DFT results

When ordered Ga₀.₅Al₀.₅Sb in R3m is calculated with HSEsol, the E_f is -0.2 eV atom⁻¹.

When ordered MgSn₀.₅Ge₀.₅N₂ in Pc is calculated with the study of doping limits (r²SCAN+rVV10, against HSE06's band edges), the p-type doping limit above the VBM is 1.20 eV and the EC − EF at the n-type doping limit is 0.18 eV.

When the (401) surface of SrPd3Bi2 in C2/m is calculated with r²SCAN (remark: perhaps lowered by a distortion), the E_surf is 0.7 J/m2.

When NbTi₂O₆ in P4₂/mnm is calculated with r²SCAN, the magnetic moment per atom is 0.1 μ_B/atom.

When NbTe₅ in Cmcm is calculated with optB86b-vdW, the magnetic moment per atom is 0.0 μ_B/atom.

We ran r²SCAN+rVV10 on AlZr₃C₂ in P3̄m1 and found that its shear modulus is 106 GPa and its tensile modulus is 257 GPa.

We ran r²SCAN on the (520) surface of Al₂Ti₃O in P4₁32 and found that its E_surf is 2.1 J/m2.

When CuPd₂Ca₃ in Pnma is calculated with r²SCAN, the magnetic moment per atom is 0.0 μ_B/atom.

We ran r²SCAN+rVV10 on HgCN₅H₂ in P2₁/c and found that its E_f is 0.1 eV atom⁻¹.

When MoIn₆O₁₂ in R3̄ is calculated with DD-RSH-CAM with spin-orbit coupling, the computed band gap Eg is 4.5 eV.

When La₃PbI₃ in I4₁32 is calculated with r²SCAN+rVV10, the magnetic moment per atom is 0.0 μ_B/atom.

We ran r²SCAN on Cr36Al17C18 in P-6m2 (no spin) and found that its volume is 11 Å3/atom.

When a Zn interstitial defect in beta-germanium(IV) selenide is calculated with the study of a defect in DD-RSH-CAM (with r²SCAN+rVV10's lattice and size correction), the DD-RSH-CAM donor ionization energy is 1.46 eV, the defect acceptor level above the VBM (DD-RSH-CAM) is 2.70 eV and the DD-RSH-CAM energy separation between the deepest defect level and the nearer of the VBM and CBM is 1.46 eV.

We ran r²SCAN+rVV10 on CuNa₂Sb in Cmcm and found that its mass density is 4.01 g cm⁻³, its decomposition energy ΔEd (compound minus competing phases) is 36 meV per atom and its E_coh is 2.65 eV atom⁻¹.

When NiPmSi₃ in I4mm is calculated with r²SCAN, the shear modulus is 71 GPa and the tensile modulus is 178 GPa.

We ran G₀W₀@r²SCAN on 2H-tungsten(IV) telluride (start: r²SCAN) and found that its minimum over k of Ec(k) − Ev(k) in r2SCAN-based G0W0 is 1.32 eV and its difference between the direct and fundamental band gaps (G0W0 from r2SCAN) is 0.06 eV.

We ran HSE on orthorhombic barium metaniobate in C222₁ and found that its optical permittivity ε_opt is 4.44, its lowest zone-centre optical mode frequency is 37 cm⁻¹ and its maximum zone-center phonon frequency with LO-TO splitting is 932 cm⁻¹.

When La₁₂Sb₃PO₂₈ in C2/m is calculated with a learned potential, harmonic, on a structure that the potential relaxed and DFT didn't, the lowest Γ-point optical phonon frequency from a machine-learned potential (negative if imaginary) is -58 cm⁻¹, the highest zone-centre mode wavenumber from an ML force field neglecting LO/TO splitting is 738 cm⁻¹, the lowest phonon frequency at cell-doubling wavevectors from a machine-learning potential (negative if imaginary) is -59 cm⁻¹, the wavenumber of the largest imaginary mode from a machine-learned force field (written as negative, 0 if absent) is -59 cm⁻¹ and the maximum phonon frequency (machine-learning potential) is 738 cm⁻¹.

When the (111̄) surface of Ge₂IrSi₂₁O₄₈ in C2 is calculated with r²SCAN, the E_surf is 1.4 J/m2.

When the (201̄) surface of Zr₅S₂ in C2/c is calculated with r²SCAN+rVV10, the workfunction is 3.7 eV.

When Ti2CS in P63/mmc is calculated with r²SCAN, the surface energy of the most stable facet and termination is 1.72 J/m2 and the WF of the most easily formed facet in its most stable termination is 5.20 eV.

When SnIn₈Cu₇S₁₆ in I4̄ is calculated with r²SCANh, the E_f is -0.6 eV atom⁻¹.

When Rh2Pt in Pnma is calculated with r²SCAN, the mass density is 15.59 g cm⁻³, the decomposition energy ΔEd (compound minus competing phases) is 3 meV per atom, the E_coh is 5.54 eV atom⁻¹ and the D(EF) is 1.51 per eV per atom.

When TiV5C6 in C2/m is calculated with r²SCAN, the bulk modulus is 311 GPa.